Calculated properties

Within LDA, WO₃ (Pm3̄m) (+0.8% uniaxial strain along [001]) is found to have an E_strained − E_unstrained of 1.535 meV per atom and a stress along the uniaxial loading direction (positive for tension) of 5.246 GPa.

Within rigid-ion Morse (force field), Ba₂SrTi₃O₉ (P4/mmm) (-1.5% uniaxial strain along [100]) is found to have an E_strained − E_unstrained of 1.300 meV per atom and a stress along the uniaxial loading direction (positive for tension) of -2.246 GPa.

InGaTe₂ (I222) (-3% biaxial strain in the (001) plane) was studied in PET-MAD-S 1.6 (machine-learned potential), where its E_strained − E_unstrained equals 8.622 meV per atom and its average in-plane stress (tensile positive) equals -1.524 GPa.

Within PBEsol, SnGeTe₂ (R3̄m) (+1.6% biaxial strain in the (0001) plane, other dimensions held) is found to have an E_strained − E_unstrained of 4.914 meV per atom and an average in-plane stress (tensile positive) of 1.750 GPa.

AgCuCl₂ (P3m1) (+2.4% biaxial strain in the (0001) plane) was studied in PBE, where its E_strained − E_unstrained equals 2.766 meV per atom and its average in-plane stress (tensile positive) equals 0.880 GPa.

Within BLYP, YSc₂N₃ (I4/mmm) (+0.8% biaxial strain in the (001) plane) is found to have an E_strained − E_unstrained of 1.613 meV per atom and an average in-plane stress (tensile positive) of 2.661 GPa.

HfTiO₄ (I4̄m2) (-1% biaxial strain in the (001) plane) was studied in PET-OMat-S (machine-learned potential), where its E_strained − E_unstrained equals 2.267 meV per atom and its average in-plane stress (tensile positive) equals -2.817 GPa.

An isolated sheet of Hf₂TiS₃Se₃ (+3% biaxial strain in its plane) was studied in rev-vdW-DF2, where its E_strained − E_unstrained equals 18.73 meV per atom and its mean in-plane 2D stress (positive = tensile) equals 2.476 N/m.

In₃GaPSb₂As (Pmm2) (-3% uniaxial strain along [001]) was studied in PBEsol, where its E_strained − E_unstrained equals 3.906 meV per atom and its stress along the uniaxial loading direction (positive for tension) equals -1.316 GPa.

Hg₂SeTe (R3m) (+1% biaxial strain in the (10-10) plane) was studied in Stillinger-Weber (force field), where its E_strained − E_unstrained equals 1.314 meV per atom and its average in-plane stress (tensile positive) equals 0.680 GPa.

Within PET-MAD-S 1.6+D3(BJ) (machine-learned potential), m-ZrO₂ (-3% biaxial strain in the (001) plane) is found to have an E_strained − E_unstrained of 26.02 meV per atom and an average in-plane stress (tensile positive) of -11.73 GPa.

Within PET-OMat-S (machine-learned potential), BaPbSn₂O₆ (Amm2) (-4.5% biaxial strain in the (100) plane) is found to have an E_strained − E_unstrained of 54.79 meV per atom and an average in-plane stress (tensile positive) of -14.87 GPa.

MgZnSi₂N₄ (Pc) (+1.2% uniaxial strain along [010]) was studied in PET-OMat-S (machine-learned potential), where its E_strained − E_unstrained equals 1.331 meV per atom and its stress along the uniaxial loading direction (positive for tension) equals 3.350 GPa.

Within RPBE, cubic ZnSe (-1% uniaxial strain along [111]) is found to have an E_strained − E_unstrained of 0.646 meV per atom and a stress along the uniaxial loading direction (positive for tension) of -0.860 GPa.

Within SevenNet-l3i5 (machine-learned potential), TaNbC (P3m1) (+3% biaxial strain in the (11-20) plane, other dimensions held) is found to have an E_strained − E_unstrained of 40.27 meV per atom and an average in-plane stress (tensile positive) of 13.85 GPa.

ZrSiS (P4/nmm) (-1% biaxial strain in the (001) plane) was studied in MACE-MPA-0 (machine-learned potential), where its E_strained − E_unstrained equals 3.880 meV per atom and its average in-plane stress (tensile positive) equals -3.715 GPa.

Within r2SCAN, AuSn₈Sb (C222) (-0.8% biaxial strain in the (001) plane) is found to have an E_strained − E_unstrained of 0.429 meV per atom and an average in-plane stress (tensile positive) of -0.368 GPa.

Within non-SCC DFTB (tight binding), SiO₂ (P2₁3) (+2.4% uniaxial strain along [110]) (remark: doubtful) is found to have an E_strained − E_unstrained of -4.386 meV per atom and a stress along the uniaxial loading direction (positive for tension) of 1.937 GPa.

HfPtS₄ (P2/m) (-1.5% uniaxial strain along [001]) was studied in MACE-MPA-0+D3(BJ) (machine-learned potential), where its E_strained − E_unstrained equals 1.217 meV per atom and its stress along the uniaxial loading direction (positive for tension) equals -1.321 GPa.

Sr2RuNbO6 (P4/mmm) (-3% biaxial strain in the (001) plane) was studied in MACE-MPA-0 (machine-learned potential), where its E_strained − E_unstrained equals 23.03 meV per atom and its average in-plane stress (tensile positive) equals -9.821 GPa.

Within GFN1-xTB (tight binding), Ga₅AlAs₆ (Cm) (-1.5% biaxial strain in the (001) plane) is found to have an E_strained − E_unstrained of 3.605 meV per atom and an average in-plane stress (tensile positive) of -1.806 GPa.

Zn2SeTe (R3m) (+2.4% biaxial strain in the (0001) plane) was studied in Stillinger-Weber (force field), where its E_strained − E_unstrained equals 12.38 meV per atom and its average in-plane stress (tensile positive) equals 3.003 GPa.

Fe₃Co₂ (Fmmm) (+2% biaxial strain in the (100) plane, other dimensions held) was studied in MACE-MPA-0 (machine-learned potential), where its E_strained − E_unstrained equals 11.78 meV per atom and its average in-plane stress (tensile positive) equals 7.824 GPa.

rock-salt SiC (Fm-3m) (+1% biaxial strain in the (001) plane) was studied in PET-OMat-S (machine-learned potential), where its E_strained − E_unstrained equals 2.537 meV per atom and its average in-plane stress (tensile positive) equals 4.624 GPa.